Q: What does r²SCAN give for MnSiTa in No. 189?
A: The NN Mn–Si separation is 2.38 Å and the NN Ta–Si separation is 2.62 Å.

Task: estimate the r²SCAN result for Li2Ba3TaO6 in P-3m1.
Answer: NN Li–O separation 1.88 Å, NN Ta–O separation 2.00 Å and NN Ba–O separation 2.80 Å